DFT results

Within r2SCAN+rVV10, the reaction Hf(NMe2)4 → Hf(NMe2)3* + NMe2* (Hf(NMe2)4 = tetrakis(dimethylamido)hafnium) at a full inhibitor layer of butyl(dimethylamino)dimethylsilane (bound by SiMe2(nBu)(NMe2) → SiC8H20N* + ½ H2; 2.0 per nm²) on clean tungsten (110) surface (lateral cell area: 1.48 nm²) is found to have a reacting Hf-N distance at the transition state of 3.21 Å and a reacting N-W distance at the transition state of 2.15 Å.